First-principles data

Hf3S5Te3Zr in Pm was studied in r2SCAN+rVV10, where its computed HOMO-LUMO energy gap ΔEHL equals 0.000 eV. Within HSE06, Ag replacing Ni in InNi3 in P63/mmc (doped with 5.56% silver) (remark: doubtful: the cells may be in different spin or electronic states, so their differences needn't come from the stated change) is found to have a mean density of states in a window of roughly ±0.4 eV centred on EF of 0.243 states/eV per atom, a spin polarisation near the Fermi level of -0.48 %, a net spin magnetic moment per cell of 12.16 μ_B and a largest on-site spin moment of 0.913 μ_B.